rutile RuO$_2$(110) slab by r2SCAN => workfunction 5.68 eV [experiment: RuO2 (P42/mnm): work function = 4.9 eV]
ruthenium boride (Ru$_2$B$_3$) (P6$_3$/mmc, #194), (10$\bar{1}$0) face by r2SCAN => workfunction 5.02 eV
Ti$_{10}$Ge$_3$As$_3$(10$\bar{1}$0) slab (P$\bar{6}$2m, #189) by r2SCAN => workfunction 4.42 eV
scandium hafnium nitride (ScHfN$_2$) (R$\bar{3}$m, #166), (10$\bar{1}$4) face by r2SCAN => workfunction 1.92 eV